Simulation summary

ωB97M-V//ωB97X-D3(BJ) gives the AsI2 + O⁺ dissociation channel of the isolated, rearranged AsOI2⁺ ion (remark: not checked against measurements) a dissociation energy at 0 K of 8.97 eV. ωB97M-V//ωB97X-D3(BJ) predicts that the gas-phase dissociation GeMe3Br⁻ (in loosely held pieces) → GeMe3 + Br⁻ (remark: not checked against measurements; the ion is at best metastable; a dipole-bound anion wouldn't show in this basis) has a dissociation energy at 0 K of 0.44 eV. ωB97M-V//ωB97X-D3(BJ) predicts that the gas-phase dissociation TiCl(OMe)2⁻ → Ti(OMe)2⁻ + Cl (remark: not checked against measurements; a ground state's spin is unsure) has a dissociation energy at 0 K of 4.94 eV. ωB97M-V//ωB97X-D3(BJ) gives the reaction AsO(OH)2⁺(g) → As(OH)2⁺(g) + O(g) (remark: not checked against measurements) a dissociation energy at 0 K of 1.90 eV. ωB97M-V//ωB97X-D3(BJ) gives ReO2F⁻(g) → ReOF(g) + O⁻(g) (remark: not checked against measurements) a dissociation energy at 0 K of 7.49 eV. ωB97M-V//ωB97X-D3(BJ) gives the gas-phase dissociation Ta(SiCl3)Cl4⁺ (rearranged) → TaCl4⁺ + SiCl3 (remark: not checked against measurements) a dissociation energy at 0 K of 1.05 eV. ωB97M-V//ωB97X-D3(BJ) predicts that MoCl(CO)5⁻(g) → Mo(CO)5(g) + Cl⁻(g) (remark: not checked against measurements) has a dissociation energy at 0 K of 2.43 eV. ωB97M-V//ωB97X-D3(BJ) predicts that the gas-phase dissociation BMe(NH2)⁻ → BMe + NH2⁻ (remark: not checked against measurements; more diffuse functions might bind the anion more) has a dissociation energy at 0 K of 3.82 eV. ωB97M-V//ωB97X-D3(BJ) predicts that the gas-phase dissociation CNMe⁺ → CN⁺ + CH3 (parent molecule: methyl isocyanide) (remark: not checked against measurements) has a dissociation energy at 0 K of 6.97 eV. ωB97M-V//ωB97X-D3(BJ) gives the gas-phase dissociation Rh(EtCp)(CO)⁻ → Rh(CO) + EtCp⁻ (remark: not checked against measurements) a dissociation energy at 0 K of 2.59 eV. ωB97M-V//ωB97X-D3(BJ) gives the gas-phase dissociation MoCl4I⁻ → MoCl4⁻ + I (remark: not checked against measurements; unsure, as CCSD(T) disagrees) a dissociation energy at 0 K of 1.84 eV. ωB97M-V//ωB97X-D3(BJ) predicts that the gas-phase fragmentation pathway [ReO]⁻ → [O]⁻ + Re (remark: not checked against measurements) has a dissociation energy at 0 K of 5.18 eV.